DFT results

Calculations on the band of the bend of OH bonded to two La (mixed with the bend of OH bonded to three La; one mode per cell) at the reacting site after the step O-H* + HfCl4 → O-HfCl3* + HCl on hydroxylated hexagonal La2O3(0001), with 10.0 OH per nm² (1.2 nm² cell) with rev-vdW-DF2 (remark: not checked against measurements; one of several forms of this termination; the product may have lower forms; less sure, as it couples to atoms that were held) yield an integrated IR absorption intensity per cell, polarised along the surface normal of 1.4 km/mol.
With rev-vdW-DF2//r²SCAN+rVV10, we obtain for the reaction N-H* + HfBr4 → N-HfBr3* + HBr (first ligand exchange) on β-Si3N4(0001) with 6.0 NH2 and 6.0 NH per nm² (1.50 nm² cell) (remark: r2SCAN+rVV10 missed its lab check on barriers; a lower path may exist; the path ends above the lowest product, and the step's own rise may be far lower) an overall barrier height, largest energy difference between any state and a later, higher one, counting desorption of 1.12 eV.